When Au substituting for Ag in ZrNi4Ag in F-43m (1 in 4) is calculated with HSEsol, the density of states within about 0.4 eV of the Fermi energy is 0.403 states/eV per atom.

We ran HISS on a GaNi₄Ta(1 0 0) slab in C2/m, #12 (4.2 Å thick layer) and found that its density of states within about 0.2 eV of the Fermi energy is 0.335 states/eV per atom.

We ran r²SCAN on a W₆Ta(10-10) slab in R-3, #148 (10.3 Å thick layer) and found that its surface energy per unit area is 3.66 J m⁻².

When an YGe(1 0 0) slab in Pnma, #62 (15.8 Å thick layer) is calculated with HSE06 (remark: doubtful: it includes the strain energy of another functional's geometry), the surface energy per unit area is 1.63 J m⁻².

When Bi₃Te₄ in Cmmm, #65 is calculated with SCAN, the density of states within about 0.4 eV of the Fermi energy is 0.371 states/eV per atom.

We ran HSE12s on La9Ga4 in I4/m and found that its calculated electronic band gap is 0.00 eV.

When Hf substituting for Ta (15-fold site) in Ta3AlC in Cmcm (5.56% Hf) is calculated with r²SCAN, the lattice constant a is 3.185 angstrom, the cell length b is 10.99 angstrom, the unit-cell edge length c is 8.509 angstrom, the average distance from the dopant site to its 2 nearest neighbors is 2.236 angstrom and the change in cell volume per atom is 0.722 %.

When Mo substituting for Ag in AgAlO2 in P63/mmc (1 in 8) is calculated with r²SCAN (remark: doubtful: two programs disagree under PBEsol), the largest atomic spin magnetic moment is 2.531 Bohr magnetons.

We ran r²SCAN on a CoFe₂Mn₂(10-11) slab in R-3m, #166 (8.4 Å thick layer) (remark: doubtful: the cell isn't fully relaxed) and found that its E_vac − EF is 4.23 eV.

We ran r²SCAN on Hf2ZrNiPd3As4 in Cm and found that its directionally averaged hole effective mass (harmonic mean) is 0.344 mₑ and its excess enthalpy over a mechanical mixture of I-42m Hf₂ZrNi₄As₄ and I-42m Hf₂ZrPd₄As₄ is 1.927 meV atom⁻¹.

We ran GAM on a neutral missing Sn atom (V_Sn) in SnPd₄Sc₂Mg in R-3m, #166 (cell size N_atoms = 32) and found that its density of states within about 0.4 eV of the Fermi energy is 0.555 states/eV per atom.

We ran vdW-DF-cx on a neutral Rh-on-Sc antisite in LaScRhSi2 in I-4m2 (25-atom cell, from the pure elements) (remark: doubtful: it includes the strain energy of another functional's geometry) and found that its formation enthalpy is -0.17 eV.